First-principles data

formula & system & functional & remark & isotropic HFCC of ⁶⁷Zn [MHz] & principal value of A(⁶⁷Zn) with the smallest magnitude [MHz] & ⁶⁷Zn hyperfine tensor eigenvalue of second-largest magnitude [MHz] & ⁶⁷Zn hyperfine principal value (largest in magnitude) [MHz] \\
\hline
amorphous InGaZnO4 quenched at 3 K/ps & Zn atom (neighbours O at 1.94, 2.00, 2.04 and 2.14 Å; H at 1.66 Å; nearest metal Ga at 2.80 Å; 1.66 Å from the defect) at interstitial H (charge 0; as H on metal; nearest metals Zn at 1.7 Å, Ga at 2.2 Å, Ga at 2.7 Å, In at 2.9 Å and Zn at 3.2 Å) & DFT-r2SCAN & a learned potential made the glass; the isotropic part lacks core polarization; this form is never the stable one in HSE06 & -40.1 & -18.1 & -40.9 & -61.3 \\